Calculated properties

r²SCAN+rVV10 gives a loss peak (mostly the O-H stretch of OH bonded to Hf; the higher in wavenumber of 2 such) in the infrared difference spectrum (after less before, reacting groups only, field normal to the surface, 20 cm-1 line width) of the step Hf-O-H* + SiH(NMe2)3 → Hf-O-SiH(NMe2)2* + HNMe2 (earlier: HfCl4 binds at O-H and loses Cl as HCl, then H2O replaces the grafted group's Cl with OH, releasing HCl (three times)) on α-cristobalite SiO2(101) with 4.9 single silanols per nm² (1.6 nm² cell) (remark: such values missed their lab check in r2SCAN+rVV10; the product may have lower forms) a harm. freq. of 3928 cm⁻¹.
HSE06 at r²SCAN's lattice predicts that a Na-for-Zn substitution paired with a Si-for-Zn substitution (Na_Zn–Si_Zn) in ZnO (charge +1, C1 symmetry, local vibrational mode: the 2nd highest of 4) (remark: its lab check passed, but had no case like this) has a harm. freq. of 843 cm⁻¹.
PBEsol on HSE06 geometries gives a Hf-for-Al substitution paired with the H interstitial (Hf_Al–Hᵢ) in alpha-Al₂O₃ (charge -1, spin 1/2, about C1 symmetry, nucleus: Hf with 1 H at 1.76 Å and 6 O at 2.07 to 2.21 Å, part of the defect and with the most spin) a net unpaired spin inside the atomic Voronoi polyhedron of 0.465 electrons.
binary-encounter-Bethe (BEB) theory on Hartree-Fock orbitals with an ωB97M-V threshold predicts that gaseous Zn(dmp)2 (name: bis(3-dimethylaminopropyl)zinc) (remark: not checked against measurements) has an ionization rate constant Kiz for Maxwellian electrons at Te = 2 eV of 1.1e-15 m³/s, an ionization rate constant Kiz for Maxwellian electrons at Te = 3 eV of 7.3e-15 m³/s, an ionization rate constant Kiz for Maxwellian electrons at Te = 5 eV of 4.3e-14 m³/s and an ionization rate constant Kiz for Maxwellian electrons at Te = 10 eV of 2.2e-13 m³/s.